DFT results

At the HSE06 + Boltzmann transport with a constant mean free path level, La5Ni6In11 (Cmmm) (r2SCAN structure, axes c < a < b) (remark: not checked against measurements) shows a [ρ(B) − ρ(0)]/ρ(0) (orbital, B ⊥ J, mean of three axes, Bλ = 100 T nm) of 3.6 %, a [ρ(B) − ρ(0)]/ρ(0) (orbital, B ⊥ J, mean of three axes, Bλ = 1000 T nm) of 80 %, a longitudinal orbital magnetoresistance Δρ/ρ at Bℓ = 100 T nm, averaged over three axes of 1.5 % and a longitudinal orbital magnetoresistance Δρ/ρ at Bℓ = 1000 T nm, averaged over three axes of 28 %.
At the PBEsol + Landauer transport level, the metal/barrier/metal stack of fcc Cu(111), 4 atomic planes of NaCl-structure TiN(001), and fcc Cu(111) (bottom-to-top order, 5:3:5 commensurate interface supercell (surface cells per layer), max. strain 2.3%, layer-to-layer twist of close-packed rows 14°, then 14°, top electrode twinned with respect to the bottom one) (remark: the same calculation in r2SCAN missed its lab check on sharp joins of pure metals; an idealized interface) shows a resistance–area product (RA) of 2.24 fΩ m², an electron reflection coefficient R (mean) of 71.5 % and a ballistic Landauer conductance per unit area of 0.3186 ×10¹⁵ S/m².